With LDA, we obtain for intermetallic In₂Bi (P6₃/mmc) (remark: doubtful) a density of states within about 0.2 eV of the Fermi level of 0.438 states/eV per atom. Calculations on the (101̄0) surface plane of sodium lithium hydride NaLi₂H₃ (P3̄m1) (13.1-Å-thick slab) with LDA yield a computed smallest direct gap of 2.687 eV. With LDA, we obtain for a two-dimensional (2D) nanosheet of tin chromium telluride SnCrTe₃ a largest spin moment on one atom of 2.720 μB. With PBE, we obtain for the (112̄0) surface plane of HgCd₂S₂Se (P3m1) (6.4-Å-thick slab) a surface energy of 0.3 J/m².